{"formula": "CdAu2O4", "sg": "I41/a", "xc": "r2SCAN", "lowest optical vibration at Γ [cm⁻¹]": 71, "highest vibration at Γ, without the longitudinal shift [cm⁻¹]": 630}